NaCaAs in F4̄3m, no. 216 | DFT-r2SCAN | volume 27.6 Å³/atom
SrAg₂F₈ in I422, no. 97 | G0W0+BSE | binding energy of the lowest direct exciton 4.397 eV
Ta₂Se₃ in P2₁/m, no. 11, +0.75% isotropic strain within the (100) plane | r2SCAN+SOC | calculated band gap 0.00 eV
Nb5WC3N3 in P3m1 | DFT-PBEsol | density of states within about 0.4 eV of the Fermi level 0.381 states/eV per atom